Calculated properties

Formula, Space group, Case, Functional, Remark, Result, experimental value
SnV4O12, C2, -, r²SCAN+rVV10, -, net magnetic moment 0.00 μB per atom, -
Ca8Mg, "I4/mmm, No. 139", -, r²SCAN, -, "product of λ and the phonons' mean square energy in r2SCAN, with any correction for spin-orbit coupling 35 meV²; logarithmic mean energy of the phonons that couple in r2SCAN, with any correction for spin-orbit coupling 12.0 meV", -
OTeZr, "P4/nmm, No. 129", -, "r²SCAN+rVV10, quasi-harmonic to first order", -, mean linear thermal expansion at 300 K by r2SCAN 11.0 10⁻⁶/K; mean linear thermal expansion from 300 to 1000 K by r2SCAN 11.6 10⁻⁶/K; mean Grüneisen parameter at 300 K by r2SCAN 0.68; thermal pressure coefficient at 300 K by r2SCAN 1.23 MPa/K; thermal expansion along a at 300 K by r2SCAN 9.0 10⁻⁶/K; thermal expansion along b at 300 K by r2SCAN 9.0 10⁻⁶/K, -
F6Li2V, "P42/mnm, No. 136", -, r²SCAN, -, bulk modulus 57 GPa, -
ordered AgIn0.5Al0.5SeS, "C2, No. 5", -, r²SCAN, -, volume 24.5 Å³ per atom, -
Al2Lu4O9, "P21/c, No. 14", -, r²SCAN0, -, formation energy -3.72 eV per atom, -
Fe5Ni4, I4/mmm, -, r²SCAN, -, ratio of the second-greatest to the greatest of the three principal plasma energies 0.99; share of sunlight that a flat surface absorbs 34 %; transmittance of daylight through a film 10 nm thick 18 %; plasmonic quality −ε1/ε2 at 633 nm 0.28; reflectance at 633 nm 64 %; contrast of the reflectance between polarisations at 633 nm 5 points, -
Ca2TeCl2, P-3m1, -, r²SCAN+rVV10, -, volume 27.6 Å³ per atom, -
BiIn4P3, "Amm2, No. 38", "temperature: 300, mass of: Bi, mass: 74.9", "Boltzmann equation in r²SCAN+rVV10, with Bi's mass set to 74.9", "without scattering by electrons; metallic, and in good metals electrons carry most of the heat; the lattice part leaves out scattering by electrons, so may be too high", "lattice thermal conductivity along b at 300 K by the Boltzmann equation in r2SCAN, with one element's mass changed 8.67 W/(m K); lattice thermal conductivity along c at 300 K by the Boltzmann equation in r2SCAN, with one element's mass changed 8.40 W/(m K)", -
Pb3Dy14S24, C2, -, HSE, -, "electronic permittivity 7.61; lowest optical vibration at Γ 36 cm⁻¹; highest vibration at Γ, with the longitudinal shift 327 cm⁻¹", -
colquiriite-type CaCrF6Li, -, -, r²SCAN+U, -, density 3.23 g/cm³; energy above competing phases -18 meV/atom, -
NaS2, "I-42d, No. 122", -, r²SCAN, -, shear modulus 10 GPa; Young's modulus 25 GPa, -
HgZnS2, R3m, -, strained cells' stresses (r²SCAN+rVV10), -, "longitudinal modulus, as AMSET was given it 97 GPa", -
AsCuGa2Se2, "I-4m2, No. 119", -, HSE, -, net magnetic moment 0.00 μB per atom, -
Ga4O8Ti, "C2/m, No. 12", -, r²SCANh, without LO-TO splitting, highest zone-center phonon frequency 821 cm⁻¹, -
HfO4Zn2, "C2/m, No. 12", (100) facet, r²SCAN, -, ionization potential 6.28 eV, -
As2S5, "P21/c, No. 14", (012) facet, r²SCAN+rVV10, -, surface energy 0.17 J/m², -
face-centered cubic Os, -, (111) facet, r²SCAN, -, work function 5.28 eV, "Os (P63/mmc): work function 5.93 eV (Richardson value, thermionic emission)"
Bi3LaTe6, "R3m, No. 160", -, r²SCAN+rVV10, -, "lowest optical vibration 16 cm⁻¹; highest vibration at Γ, with the longitudinal shift 167 cm⁻¹", -
Zr5Te6, P-3m1, -, r²SCAN, -, formation energy -1.03 eV per atom, -
O4PbZn2, "Imma, No. 74", -, HSE, -, net magnetic moment 0.00 μB per atom, -
NdSbSc, "I4/mmm, No. 139", -, r²SCAN, 4f moments left out, largest atomic moment 0.53 μB; magnetisation 0.00 T; size of the spin polarisation at Fermi level 0.00 %; lead of parallel spins over the best other order -9 meV per magnetic atom, -
Er2Rh3Si, "R-3m, No. 166", -, "r²SCAN, with independent particles", -, film's extinction coefficient k at 193 nm 2.00; film's refractive index n at 193 nm 1.65; thickness for an optical density of 3 at 193 nm 54 nm, -
PdTa, "P4/nmm, No. 129", (001) facet, r²SCAN, -, work function 4.87 eV, -
A15 V3Ir, Pm-3n, -, r²SCAN, -, density 10.65 g/cm³; energy above competing phases -146 meV/atom; cohesive energy 5.85 eV/atom; states at Fermi level 0.45 per eV per atom, -
defect chalcopyrite CdGa2Se4, -, -, "at 0 K, r²SCAN", -, largest clamped Pockels coefficient r 4.51 pm/V; largest clamped n³r over the permittivity along the field 7.68 pm/V; clamped n³r in the best direction 75.4 pm/V, -
Te5Y2, "Cmcm, No. 63", -, Boltzmann equation in r²SCAN+rVV10, -, "mean width of the phonons, as a share of their frequency, at 300 K by the Boltzmann equation in r2SCAN 1.64 %", -
NiMnO2(OH), Cmc21, -, r²SCAN, without LO-TO splitting, highest zone-center phonon frequency 2972 cm⁻¹, -
CaMgO2, "R-3m, No. 166", -, r²SCAN+U, -, volume 11.5 Å³ per atom, -
BeO2Zn, "I-42d, No. 122", -, r²SCAN, -, density 4.91 g/cm³; energy above competing phases 43 meV/atom; cohesive energy 4.98 eV/atom, -
Al2SSe2, "Imm2, No. 44", "temperature: 300, mass of: S, mass: 79.0", "Boltzmann equation in r²SCAN, with S's mass set to 79", -, "share of the lattice thermal conductivity that is tunnelling between modes at 300 K by the Boltzmann equation in r2SCAN, with one element's mass changed 0.59 %; share of the heat-carrying phonons' scattering that is by four-phonon collisions at 300 K by the Boltzmann equation in r2SCAN, with one element's mass changed 14.9 %; free path beyond which half of the heat is carried at 300 K by the Boltzmann equation in r2SCAN, with one element's mass changed 62.9 nm; lattice thermal conductivity along a at 300 K by the Boltzmann equation in r2SCAN, with one element's mass changed 16.13 W/(m K); lattice thermal conductivity along b at 300 K by the Boltzmann equation in r2SCAN, with one element's mass changed 8.72 W/(m K); lattice thermal conductivity along c at 300 K by the Boltzmann equation in r2SCAN, with one element's mass changed 7.36 W/(m K)", -
Al6Fe6Sc, "Immm, No. 71", -, r²SCAN, -, volume 13.7 Å³ per atom, -